Simulation summary

r2SCAN ΔSCF on r2SCAN+rVV10 geometries run on pristine copper (111) substrate, surface Cu atom (bonded to 9 Cu, and to 2 C of the adsorbate; 0.2 Å above the adsorbate-free surface's top heavy atom) beside intact adsorbed (1,3-cyclohexadiene)(methylcyclopentadienyl)iridium, coverage 0.67 per nm² (remark: its lab check passed, but had no case like this; partly dissociated, with a bond stretched by over 18%) finished: Cu 2p3/2 binding energy (referenced to the Fermi level, calibrated to one measured line) = 932.76 eV, E_B(Cu 2p3/2) − E_B(substrate Cu 2p3/2) = -0.05 eV, ΔBE_initial(Cu 2p3/2) vs. substrate peak = -0.10 eV, screening component of the substrate-referenced copper 2p3/2 binding-energy shift = 0.05 eV